Calculated properties

B-Ta2O5, tantalum-site indium (InTa), 1 out of 8
functional: DFT-HSE06
energy of substitution: 9.38 eV

PbO2 (Pnma), lead-site silicon (SiPb), 1 out of 8
functional: DFT-PBEsol
remark: doubtful: the average over energy may be far from the value at the Fermi level itself, and can even change the other way
mean density of states in a window of roughly ±0.4 eV centred on E_F: 0.321 states/eV per atom